bilayer of H-MoSTe (Te-Mo-S from the bottom) on WSe2 with its upper layer shifted 5/6 of the cell's long diagonal from AbA AbA stacking, sites lettered from the bottom, anions in capitals, strained to a common lattice, AbA BcB is at 1/3 by r2SCAN+rVV10 (remark: not checked against measurements) -> energy relative to AbA BcB stacking 36.88 meV per unit cell, interlayer spacing between the facing atomic planes 3.815 Å, electrostatic potential step (vacuum above minus below) -1456.4 mV
WSSe/MoSe<sub>2</sub> heterobilayer with AbA CaC stacking (WSSe on top, Se-W-S from bottom to top), stacking sequence read from the bottom up, capital letters denote anions, lattice-matched by strain by optB86b-vdW (remark: not checked against measurements; sensitive to the choice of valence shells) -> energy relative to AbA BcB stacking -1.53 meV per unit cell, interlayer spacing between the facing atomic planes 3.207 Å
stack of two identically oriented MoS<sub>2</sub> monolayers with an interlayer registry halfway between AbA BcB and AbA CaC, under +4% biaxial strain, stacking listed bottom to top, anions in uppercase by rev-vdW-DF2 (remark: not checked against measurements; sensitive to the choice of valence shells) -> energy relative to AbA BcB stacking 18.83 meV per unit cell, interlayer spacing between the facing atomic planes 3.077 Å
bilayer of MoSSe (S-Mo-Se from the bottom) on MoSe2 with its upper layer shifted 7/12 of the cell's long diagonal from AbA AbA stacking, sites lettered from the bottom, anions in capitals, strained to a common lattice, AbA BcB is at 1/3 by r2SCAN+rVV10 (remark: not checked against measurements) -> energy relative to AbA BcB stacking 13.29 meV per unit cell, interlayer spacing between the facing atomic planes 3.229 Å, electrostatic potential step (vacuum above minus below) 679.5 mV
R<sub>h</sub>^h-stacked bilayer WS<sub>2</sub> (AbA AbA), bottom-up stacking notation, uppercase anions by optB86b-vdW (remark: not checked against measurements; sensitive to the choice of valence shells) -> energy relative to AbA BcB stacking 65.86 meV per unit cell, interlayer spacing between the facing atomic planes 3.653 Å
parallel bilayer of H-MoTe2 in AbA AbA stacking, under +1% biaxial strain, stacking listed bottom to top, anions in uppercase by r2SCAN+rVV10 (remark: not checked against measurements) -> energy relative to AbA BcB stacking 86.51 meV per unit cell, interlayer spacing between the facing atomic planes 4.269 Å
two-layer vdW heterostructure stacked AbA CaC with WSe<sub>2</sub> beneath H-WSTe (Te-W-S from the bottom), stacking sequence read from the bottom up, capital letters denote anions, lattice-matched by strain by DFT (LDA) (remark: not checked against measurements) -> energy relative to AbA BcB stacking -9.82 meV per unit cell, interlayer spacing between the facing atomic planes 3.252 Å, electrostatic potential step (vacuum above minus below) -1208.2 mV, interlayer shear mode of rigid layers 17.0 cm-1, interlayer breathing mode of rigid layers 25.1 cm-1
parallel bilayer of MoSe2 on WSe2 midway between AbA BcB and AbA CaC stacking, stacking sequence read from the bottom up, capital letters denote anions, lattice-matched by strain by rev-vdW-DF2 in Quantum ESPRESSO on VASP's geometries (remark: not checked against measurements; sensitive to the choice of valence shells) -> energy relative to AbA BcB stacking 14.58 meV per unit cell
parallel bilayer of WSe2 with its upper layer shifted 5/12 of the cell's long diagonal from AbA AbA stacking, sites lettered from the bottom, anions in capitals, AbA BcB is at 1/3 by r2SCAN+rVV10 (remark: not checked against measurements) -> energy relative to AbA BcB stacking 8.17 meV per unit cell, interlayer spacing between the facing atomic planes 3.347 Å, electrostatic potential step (vacuum above minus below) -30.7 mV
R<sub>h</sub>^h-stacked bilayer MoSe<sub>2</sub> (AbA AbA), under -1% biaxial strain, stacking listed bottom to top, anions in uppercase by DFT (LDA) (remark: not checked against measurements) -> energy relative to AbA BcB stacking 70.61 meV per unit cell, interlayer spacing between the facing atomic planes 3.810 Å
bilayer of MoSSe (S-Mo-Se from the bottom) on MoSSe (Se-Mo-S from the bottom) in AbA AbA stacking, bottom-up stacking notation, uppercase anions by HSE06-D3(BJ) on r2SCAN+rVV10 geometries (remark: not checked against measurements; sensitive to the layer spacing, which this method didn't relax) -> energy relative to AbA BcB stacking 127.06 meV per unit cell
parallel bilayer of WS2 on MoS2 midway between AbA BcB and AbA CaC stacking, stacking sequence read from the bottom up, capital letters denote anions, lattice-matched by strain by rev-vdW-DF2 in Quantum ESPRESSO on VASP's geometries (remark: not checked against measurements; sensitive to the choice of valence shells) -> energy relative to AbA BcB stacking 14.82 meV per unit cell